According to r2SCAN+SOC, Mn2OSe (space group P3m1) (at 1 GPa) has a DOS within ~0.2 eV of E_F of 0.100 states/eV per atom, a maximum local spin moment of 4.556 μ_B and a largest magnitude of the atomic orbital moment μ_L of 0.011 μ_B.

At the PBEsol level, InNaCs2H6 (space group Fm-3m) (at 3 GPa) (remark: without LO-TO splitting) shows a top zone-centre optical mode of 1418 cm-1.

Experiment gives NiSi2 (Fm-3m) a formation enthalpy of -92.9 kJ/mol (298 K). According to RPA@PBEsol, NiSi2 (space group P4/mmm) (remark: doubtful: it includes the strain energy of another functional's geometry) has a formation enthalpy of -0.08 eV atom⁻¹.

At the AM05 level, ZnCuTi (space group P4mm) (remark: doubtful: it includes the strain energy of another functional's geometry) shows a formation enthalpy of -0.09 eV atom⁻¹.

At the r2SCAN level, AlB2PAs2 (space group Imm2) (+3.6% uniaxial strain along [010]) shows a first-shell Al bond distance (max.) of 2.466 Å and a ⟨ε_⊥⟩ of -0.666 %.

At the revM06 level, Al3GaAsSb3 (space group P3m1) (+1.2% uniaxial strain along [0001]) shows a mean atomic volume of 27.4 Å^3/atom.

According to r2SCAN, MgTlO6Br (space group P312) (on the lattice of MgTlO6I) has a lowest zone-centre optic mode frequency (negative when imaginary) of 81.45 cm-1.

At the r2SCAN level, BiCu3Se4 (space group P-43m) shows a DOS within ~0.2 eV of E_F of 0.597 states/eV per atom.

According to TASK, CdCu2SiSe4 (space group I-42m) has a computed direct band gap of 1.285 eV.

At the PBEsol level, GaAl3N4 (space group P-4m2) shows a mean atomic volume of 10.7 Å^3/atom.

According to PBEsol, TiRu3Al2 (space group Cmmm) has a bulk modulus B of 225 GPa.

According to HSE12, ZnPt2In (space group Pmm2) (+1% biaxial strain in the (010) plane) (remark: without LO-TO splitting) has a top zone-centre optical mode of 192 cm-1.

At the LDA level, GeBiSe3 (space group P-31m) shows a formation enthalpy of -0.29 eV atom⁻¹.

According to PBEsol, Z-phase CrNbN (-2% uniaxial strain along [001]) has a DOS within ~0.2 eV of E_F of 0.392 states/eV per atom, an E_strain of 7.297 meV atom⁻¹ and a uniaxial stress (tension positive) of -10.64 GPa.

At the HSE06 level, GaRh7 (space group Fm-3m) (+1.6% uniaxial strain along [001]) shows a computed band gap of 0.00 eV.

At the PBEsol level, Mg2Hg4Se5S (space group Cm) (remark: doubtful: it relaxed to a cell whose proportions differ from the given one's by over 8%) shows a mean atomic volume of 27.2 Å^3/atom.

At the SevenNet-l3i5 (machine-learned potential) level, PdNiZr4 (space group P4/mmm) shows a formation enthalpy of -0.36 eV atom⁻¹.

At the rSCAN level, AlZnIrTi (space group F-43m) shows a computed direct band gap of 1.044 eV.

At the LAK level, Ru4AlGe3 (space group Im-3m) shows a formation enthalpy of -0.37 eV atom⁻¹.

According to PBEsol, Ti2ZrPb3O9 (space group P4mm) (remark: doubtful: it relaxed to a cell whose proportions differ from the given one's by over 8%) has a formation enthalpy of -2.42 eV atom⁻¹.

At the r2SCAN level, NaAg3Sr2S4 (space group Cm) shows a formation enthalpy of -1.24 eV atom⁻¹.

At the r2SCAN level, InAlNSb (space group R3m) shows a mean atomic volume of 19.9 Å^3/atom.

According to TM, AlAu4Ti (space group Cmmm) (remark: doubtful: it includes the strain energy of another functional's geometry) has a formation enthalpy of -0.38 eV atom⁻¹.

At the HSE06 level, ZnBa2Te2F2 (space group P-4m2) shows a computed band gap of 2.40 eV.